transition-state theory on optB88-vdW//r2SCAN+rVV10 predicts that the reaction [C4H9O3P]H* + Hf(OtBu)4 → [C4H9O3P]Hf(OtBu)3* + tBuOH (Hf(OtBu)4 = tetrakis(tert-butoxo)hafnium) at a full inhibitor layer of butylphosphonic acid (bound by BuPO3H2 + OH* → PC4H10O3* + H2O; 3.4 per nm²) on OH-terminated amorphous SiO2 (4.1 OH nm⁻²) (cell footprint 1.45 nm², gas pressure set to 10 Pa) (remark: not checked against measurements; crowded by its periodic images; from a constrained structure, not a true saddle; one patch of a glass that a learned potential made; the slab has a lower form; the top may be a constrained point on the way into the layer; with estimated vibrations) has an Arrhenius activation energy of the reaction from the adsorbed state at 250 °C of 0.48 eV and a log10(k/s⁻¹) from the adsorbed state at 250 °C of 4.1.
HISS + one-dimensional multiphonon theory with HSE06 coupling gives the Li_{Hf} defect in monoclinic HfO2 (P2_1/c, No. 14) (net spin moment: 0 μB for charge -1, 1 μB for charge -2, metastable defect configuration for charge -2) (remark: one charge is never the lowest (negative U); one vibration describes it poorly; the host also self-traps holes; other routes probably dominate; such values missed their lab check badly, and real capture can be far faster) a direct NMP hole capture cross section, 300 K, charge state -2 of 5.8e-24 cm².
LAK + Landauer transport predicts that the Σ5 (210)[001] symmetric tilt grain boundary in L12 Al3Sc (remark: the same calculation in r2SCAN missed its lab check on pure metals' clean boundaries) has a specific resistance (resistance × area) of 1.57 fΩ m², an average reflection probability R of 47.4 % and a Landauer conductance per unit area of 0.3022 ×10¹⁵ S/m².
harmonic transition-state theory on r2SCAN+rVV10//rev-vdW-DF2 gives the ligand dissociation step Al(CH3CH(CH3)O)(CH3)_ads → Al(CH3CH(CH3)O)_ads + CH3_ads on the Al-terminated Al3Ti(110) slab (remark: the same calculation in rev-vdW-DF2 missed its lab check on barriers) a log10(k_f/s⁻¹) at 200 °C of 2.9, a log10(k_f/s⁻¹) at 300 °C of 4.7, a log10(k_f/s⁻¹) at 400 °C of 5.9 and a log10(k_rev/s⁻¹) at 300 °C, per site at unit coverages of 12.8.
r²SCAN predicts that an O atom (bonded to 3 In; 3.12 Å from the defect) at an O vacancy holding two H (charge +2; as one H on metal and a hydroxyl; the missing O was bonded to 2 In, 1 Ga and 1 Zn; nearest metals Zn at 2.0 Å, Ga at 2.1 Å, In at 2.6 Å, In at 2.7 Å and Ga at 3.3 Å) in low-density a-InGaZnO4 (ρ = 4.75 g/cm³) (remark: such values missed their lab check; a learned potential made the glass) has a ¹⁷O QCC (C_Q) of 5.33 MHz and a η_Q of 0.62.
HSE06-D3(BJ)//r2SCAN+rVV10 gives MoO2Cl2 adsorbed on a full inhibitor layer of butylphosphonic acid (bound by BuPO3H2 + OH* → PC4H10O3* + H2O; 4.7 per nm²) on OH-terminated amorphous Ta2O5 (4.7 OH nm⁻²) (surface cell area 1.27 nm²) (remark: not checked against measurements; one patch of a glass that a learned potential made; the slab has a lower form) a molecular adsorption energy (negative if bound) of -0.58 eV.
LAK + Boltzmann transport with a constant mean free path gives hcp Cs (geometry optimized at the r²SCAN level) (remark: not checked against measurements) a three-axis-averaged transverse orbital Δρ/ρ(0) at Bℓ = 100 T nm (ℓ the mean free path) of 0.11 %, a three-axis-averaged transverse orbital Δρ/ρ(0) at Bℓ = 1000 T nm (ℓ the mean free path) of 1.9 %, a longitudinal orbital MR (three-axis average, field × mean free path = 100 T nm) of 0.041 % and a longitudinal orbital MR (three-axis average, field × mean free path = 1000 T nm) of 0.67 %.
r²SCAN predicts that diffusion of Zr-site Ti via Zr vacancies in monoclinic ZrO2 (P2_1/c, No. 14) (path: the lowest for long-range travel along one line, charge -4) (remark: a rival form or path lies close; not checked against measurements) has a migration barrier at a hydrostatic volumetric strain of -1.5% of 2.303 eV, a migration barrier at a hydrostatic volumetric strain of +1.5% of 2.286 eV, an activation energy for migration under -2% biaxial strain in the (001) plane of 2.466 eV, an activation energy for migration under +2% biaxial strain in the (001) plane of 2.036 eV, a migration energy at -1% strain under uniaxial stress along [100] of 2.294 eV and a migration energy at +1% strain under uniaxial stress along [100] of 2.299 eV.
HSE06-D3(BJ)//r2SCAN+rVV10 gives Mo(CO)6 adsorbed on a full inhibitor layer of pivalic acid (bound by tBuCOOH + NH2* → C5H9O2* + NH3; 3.4 per nm²) on amorphous Si3N4 surface with 4.3 NH2 nm⁻² and 4.3 NH nm⁻² (surface cell area 1.16 nm²) (remark: not checked against measurements; one patch of a glass that a learned potential made; the slab has a lower form) a molecular adsorption energy (negative if bound) of -0.39 eV.
optB88-vdW//rev-vdW-DF2 gives NH3 adsorbed on Ru(0001) precovered with 1.3 dmpd per nm² (1.59 nm² cell, dmpd: 2,4-dimethylpentadienyl) (remark: the same calculation in rev-vdW-DF2 missed its lab check on clean surfaces; the clean surface's cell may differ in width) a shift in adsorption energy vs. the clean surface (positive if weaker) of 0.30 eV.
rev-vdW-DF2 gives the reaction Rh(MeCp)(chd)* → Rh(chd)* + (MeCp)* on Rh(111) (chd: 1,3-cyclohexadiene) (remark: this method puts whole depositions too far uphill) an energy of reaction with all species adsorbed separately of -2.11 eV.
PBEsol on rescaled r2SCAN geometries predicts that Al (Fm-3m) (remark: not checked against measurements) has an area-normalised bulk conductance in the ballistic limit ([011] direction, 300 K) of 1.46 ×10¹⁵ S/m².
transition-state theory on optB88-vdW//r2SCAN+rVV10 gives the reaction Mo(NMe2)4 → Mo(NMe2)3* + NMe2* (Mo(NMe2)4 = tetrakis(dimethylamido)molybdenum) at a full inhibitor layer of butanethiol (bound by BuSH → C4H9* + S* + ½ H2; 2.7 per nm²) on clean W(110) (cell footprint 1.48 nm², gas pressure set to 10 Pa) (remark: not checked against measurements; an unconfirmed saddle; the inhibitors move aside, over an unknown barrier; with estimated vibrations) a log10(k/s⁻¹) from the adsorbed state at 250 °C of -4.6.
PBEsol on HSE06 geometries gives interstitial N in bixbyite In2O3 (Ia-3) (charge 0, spin 1/2, about C1 symmetry, nucleus: O with 1 N at 1.34 Å and 2 In at 2.07 to 2.34 Å, part of the defect, 1.34 Å from the atom with the most spin) a ¹⁷O isotropic hyperfine coupling constant of -15.3 MHz, a ¹⁷O anisotropic HFCC A_aniso (A∥ = A_iso + 2A_aniso) of -59.0 MHz, a C_Q(¹⁷O) of -9.87 MHz and a ∫(ρ↑ − ρ↓) dV over the atom's Voronoi cell of 0.348 electrons.
HISS gives Pd on Si's site in diamond cubic Si (Fd-3m) (net spin 1 μB at charge +1 and 0 μB at charge 0) (remark: the spin is unsure; a lower electronic state was found; other motions may carry the capture; the carrier changes its orbital on the way; such barriers missed their lab check, and real ones can be far lower) a non-radiative electron-capture barrier by Marcus theory, starting from charge state +1 of 0.66 eV.
r2SCAN on r2SCAN+rVV10 geometries gives a Zr atom (bonded to 4 N, and to 2 O of the surface) of intact adsorbed Zr(NMe2)4 on Mo(110)-(2×1) with 0.5 ML of O in threefold hollow sites (coverage = 0.89/nm2) (remark: partly dissociated, with a bond stretched by over 18%) an initial-state Bader charge of Zr (no core hole) of 2.44 e, a final-state Bader charge of Zr, including the core-hole charge of 2.22 e and a Bader electrons gained by the adsorbate upon core-hole creation (overestimates the charge transfer) of 0.89.
harmonic transition-state theory on rev-vdW-DF2 predicts that the reaction CHCHCC(C)O* + O* → CCHCC(C)O* + OH* on the Ir(211) surface (remark: this method missed its lab check on barriers) has a log10 of the forward rate constant in s⁻¹ at 200 °C, per site at unit coverages of -6.7, a log10 of the forward rate constant in s⁻¹ at 300 °C, per site at unit coverages of -3.3, a log10 of the forward rate constant in s⁻¹ at 400 °C, per site at unit coverages of -0.9 and a log10(k_rev/s⁻¹) at 300 °C, per site at unit coverages of -1.0.
r2SCAN+rVV10 predicts that wurtzite AlN co-doped with Mg (8.33% of cation sites) and Ti (8.33% of cation sites) ((0001) thin film under -1% biaxial strain, one quasirandom Al40Mg4Ti4N48 supercell) has a (Z*_11 + Z*_22)/2 of Al, mean, with axis 3 along c of 2.58 e, an average Born effective charge of Al along the c axis of 2.73 e, a (Z*_11 + Z*_22)/2 of Mg, mean, with axis 3 along c of 1.82 e, an average Born effective charge of Mg along the c axis of 2.10 e, a (Z*_11 + Z*_22)/2 of Ti, mean, with axis 3 along c of 3.41 e and an average Born effective charge of Ti along the c axis of 3.82 e.
transition-state theory on rev-vdW-DF2//r2SCAN+rVV10 gives the reaction C5H9O2* + H2 → tBuCOOH + H* at a full inhibitor layer of pivalic acid (bound by tBuCOOH → C5H9O2* + ½ H2; 3.4 per nm²) on clean Cu(111) (cell footprint 1.48 nm², gas pressure set to 10 Pa) (remark: r2SCAN+rVV10 missed its lab check on layers' densities and losses) a log10 of the net rate per site in s⁻¹ at 150 °C, ignoring competing reactions of -4.1, a log10 of the net rate per site in s⁻¹ at 250 °C, ignoring competing reactions of -2.8, a log10 of the net rate per site in s⁻¹ at 350 °C, ignoring competing reactions of -2.0 and a log10 of the net rate per site in s⁻¹ at 450 °C, ignoring competing reactions of -1.3.
HSE predicts that the Be_{In} defect in monoclinic InAl7N8 (Cm, No. 8) (chemically ordered alloy) has a nearest-neighbour Be–N distance, charge state 0 of 1.71 Å, a distance of the Be atom from the lattice site, charge 0 of 0.42 Å, a nearest-neighbour Be–N distance, charge state -1 of 1.81 Å and a distance of the Be atom from the lattice site, charge -1 of 0.03 Å.
HSE gives Al/F co-substituted polar orthorhombic ZrO2, Al at 6.25% of the cation sublattice and F at 3.12% of the anion sublattice (unstressed, one Zr30Al2O62F2 special quasi-random structure, single-domain, long axis labelled 1, positive 3 along the polarization relative to the fluorite parent phase) (remark: not checked against measurements) an elastic stiffness coefficient c44 (Voigt notation) of 78 GPa, an elastic stiffness coefficient c55 (Voigt notation) of 60 GPa and an elastic stiffness coefficient c66 (Voigt notation) of 101 GPa.
r²SCAN predicts that O-vacancy defect near the interface of an amorphous HfO2 film on amorphous InGaZnO4 (1.5 Å into the amorphous HfO2 from interface 2, total charge 0, reaction: the O vacancy + H2 → 2 H on its cations) (remark: one path at one site in one model; the reactants have a lower arrangement; not checked against measurements) has a forward energy barrier of 0.46 eV and an E_FS − E_IS of -0.57 eV.
HSE06 (partly with r2SCAN force constants) + T-matrix and Boltzmann transport gives the As_{Al} defect in α-Al2O3 (R-3c, No. 167) (charge state -2, off-center As, free-carrier scattering neglected, defect concentration 1×10²⁰ cm⁻³) (remark: the same calculation in r2SCAN missed its lab check on dopants that give free carriers; the defect's scattering is probably a little low) a ⟨τ_ph-def⁻¹⟩ at 2 THz (IFC perturbation only) of 2.6 ns⁻¹, a ⟨τ_ph-def⁻¹⟩ at 3 THz (IFC perturbation only) of 16 ns⁻¹, a ⟨τ_ph-def⁻¹⟩ at 4 THz (IFC perturbation only) of 110 ns⁻¹, a ⟨τ_ph-def⁻¹⟩ at 6 THz (IFC perturbation only) of 280 ns⁻¹, a ⟨τ_ph-def⁻¹⟩ at 8 THz (IFC perturbation only) of 240 ns⁻¹ and a ⟨τ_ph-def⁻¹⟩ at 12 THz (IFC perturbation only) of 260 ns⁻¹.
GGA-PBEsol gives the band of the symmetric N-C stretch of CH3 bonded to N (mixed with the rock of CH3 bonded to N; one mode per cell) at the reacting site after the step SiMe3(NMe2) → SiMe3* + NMe2* on bare AlN(10-10) (0.9 nm² cell) (remark: the product may have lower forms) an average length of the stretching bonds of 1.442 Å.